A surface Si atom (bonded to 3 N, and to S of the adsorbate; 0.3 Å above the adsorbate-free surface's top heavy atom) beside intact adsorbed EtSH on clean β-Si₃N₄(101̄0) surface (adsorbed at an areal density of 0.76/nm²) was studied in r2SCAN+rVV10, where its distance from Si to its nearest bonded N neighbour equals 1.66 Å, its longest Si–N bond length equals 1.69 Å and its distance from surface Si to the bonded S atom of the adsorbate equals 2.29 Å.